Simulation summary

Crystal & Symmetry & Case & Method & Remark & Result \\
\hline
α-cristobalite SiO2(101) with 4.9 single silanols per nm² & - & band of the umbrella of CH3 bonded to C (3 modes per cell) at the reacting site after the step O-HfCl3* + tBuOH → O-HfCl2(OtBu)* + HCl (earlier: HfCl4 binds at O-H and loses Cl as HCl), 1.6 nm² cell & r2SCAN+rVV10 & such values missed their lab check in r2SCAN+rVV10; the product may have lower forms & harmonic wavenumber (intensity-weighted mean) 1389 cm-1 \\
(0001)-oriented β-Si3N4 with 6.0 NH2 and 6.0 NH surface species per nm² & - & band of the antisymmetric C-H stretch of CH2 bonded to C and Si (one mode per cell) at the reacting site after the step N-H* + Si(nPr)(OMe)3 → N-Si(nPr)(OMe)2* + MeOH, A_cell = 1.5 nm² & DFT-PBEsol & such values missed their lab check in r2SCAN+rVV10; the product may have lower forms & harmonic wavenumber 2959 cm-1 \\
clean Rh(111) & - & band of the skeletal bend at N bonded to two C and two Rh (mixed with the rock of CH3 bonded to N; symmetric Rh-N stretch of N bonded to two C and two Rh; one mode per cell) at the reacting site after the step SiMe3(NMe2) → SiMe3* + NMe2*, A_cell = 1.0 nm² & rev-vdW-DF2 & such values missed their lab check in r2SCAN+rVV10; the product may have lower forms & harmonic wavenumber 509 cm-1 \\
clean Mo(110) & - & band of the symmetric Mo-C stretch of C bonded to three Mo, O and Ru (mixed with the skeletal bend at C bonded to three Mo, O and Ru; symmetric Ru-C stretch of C bonded to three Mo, O and Ru; the higher in wavenumber of 2 such; one mode per cell) at the reacting site after the step Ru(dmbd)(CO)3 → Ru(dmbd)(CO)2* + CO* (dmbd = 2,3-dimethylbutadiene), A_cell = 1.1 nm² & r2SCAN+rVV10 & such values missed their lab check in r2SCAN+rVV10; the product may have lower forms & harmonic wavenumber 620 cm-1; harmonic wavenumber with D in place of H 620 cm-1 \\
otherwise H-covered Si(110) & - & band of the Ge-H stretch of GeH bonded to Ge and two Si (one mode per cell) at the reacting site before the step Br* + H* → HBr(g) (at two bonded surface atoms (Ge-Br and Ge-H)), 1.3 nm² cell & rev-vdW-DF2 & - & harmonic wavenumber 1989 cm-1 \\
AlN(10-10), with one OH on each top Al and one H on each top N & - & band of the bend of OH bonded to Al and Hf (the higher in wavenumber of 2 such; one mode per cell) at the reacting site after the step O-H* + HfCl4 → O-HfCl3* + HCl, 0.9 nm² cell & rev-vdW-DF2 & the product may have lower forms & harmonic wavenumber 1059 cm-1 \\
hydroxylated m-HfO2(-111) with 2.3 terminal and 2.3 bridging OH groups per nm² & - & band of the bend of OH bonded to two Hf (the highest in wavenumber of 4 such; one mode per cell) at the reacting site after the step O-H* + O-Hf(OH)3* → (O)2Hf(OH)2* + H2O (earlier: HfCl4 binds at O-H and loses Cl as HCl, then H2O replaces the grafted group's Cl with OH, releasing HCl (three times)), A_cell = 1.3 nm² & r2SCAN+rVV10 & such values missed their lab check in r2SCAN+rVV10; the product may have lower forms & harmonic wavenumber 1076 cm-1; harmonic wavenumber with D in place of H 780 cm-1 \\
wurtzite gallium(III) nitride & - & pair made of manganese substituting for gallium and boron substituting for gallium, charge 0, C1 symmetry, local vibrational mode: the 7th highest of 9, in a phonon gap & DFT-r2SCAN & its lab check passed, but had no case like this & harmonic wavenumber 463 cm-1; harmonic wavenumber (¹⁰B in place of ¹¹B at the defect's B) 465 cm-1 \\
Ru(0001), with a quarter layer of O in hcp hollows (2×2) & - & band of the symmetric C-H stretch of CH3 bonded to N (6 modes per cell) at the reacting site after the step Hf(NMe2)4 → Hf(NMe2)3* + NMe2*, 1.0 nm² cell & DFT-PBEsol & such values missed their lab check in r2SCAN+rVV10; the product may have lower forms & harmonic wavenumber (intensity-weighted mean) 2867 cm-1 \\
2H-WSe2 & P63/mmc & N on Se's site next to Nb on W's site, 2H polytype, at the measured lattice, charge -1, Cs symmetry, local vibrational mode: the highest of 3 & RPBE & - & harmonic wavenumber 575 cm-1 \\
4H-silicon carbide & - & pair made of an oxygen interstitial defect and chlorine substituting for carbon, 4H polytype, charge 0, Cs symmetry, further mode above the host's phonon bands: the only one, largest on a C with 4 Si as neighbours & DFT-r2SCAN & - & harmonic wavenumber 992 cm-1 \\
H/Ge(111) at 1 ML coverage (one H atop each surface Ge) & - & band of the antisymmetric Mo-O stretch of O bonded to Mo (one mode per cell) at the reacting site after the step Ge-H* + MoO2Cl2 → Ge-MoO2Cl* + HCl, A_cell = 1.2 nm² & DFT-PBEsol & the product may have lower forms & harmonic wavenumber 961 cm-1 \\
InGaZnO4 (amorphous, surface OH: 6.9 nm⁻²) & - & loss peak (mostly the antisymmetric deformation of CH3 bonded to Sn; the higher in wavenumber of 2 such) in the infrared difference spectrum (after less before, reacting groups only, field normal to the surface, 20 cm-1 line width) of the step O-SnMe3* + H2O → O-SnMe2(OH)* + CH4 (earlier: SnMe4 binds at O-H and loses Me as CH4), A_cell = 1.2 nm² & r2SCAN+rVV10 & such values missed their lab check in r2SCAN+rVV10; one small patch, and a learned potential made the glass; the product may have lower forms & harmonic wavenumber 1460 cm-1 \\
hydroxylated α-Al2O3(0001) with a bridging OH density of 15.3 nm⁻² & - & band of the bend of OH bonded to two Al (the 3rd highest in wavenumber of 4 such; 4 modes per cell) at the reacting site after the step O-H* + MoCl5 → O-MoCl4* + HCl, A_cell = 1.4 nm² & rev-vdW-DF2 & such values missed their lab check in r2SCAN+rVV10; the product may have lower forms & harmonic wavenumber (intensity-weighted mean) 869 cm-1 \\
zinc-blende AlAs & F-43m & C on As's site next to O on As's site, charge 0, Cs symmetry, local vibrational mode: the 7th highest of 12 found about its light atoms, in a phonon gap & DFT-r2SCAN & its lab check passed, but had no case like this; further local modes may be missing & harmonic wavenumber 267 cm-1 \\